HfO<sub>2</sub>(-111) (monoclinic, hydroxylated, 2.3 terminal OH nm⁻² + 2.3 bridging OH nm⁻²), surface O atom (bonded to 2 Hf, and to Ga of the adsorbate; 0.7 Å below the adsorbate-free surface's top heavy atom) beside the adsorbed product of the step O-H* + O-Ga(OH)2* → (O)2Ga(OH)* + H2O (earlier: GaMe3 binds at O-H and loses Me as CH4, then H2O replaces the grafted group's Me with OH, releasing CH4 (twice)), coverage 0.76 per nm² / r²SCAN+rVV10 (remark: the product may have lower forms) / shortest bond length O-Hf: 2.03 Å / longest bond length O-Hf: 2.22 Å / bond length O-Ga (to the adsorbate): 1.82 Å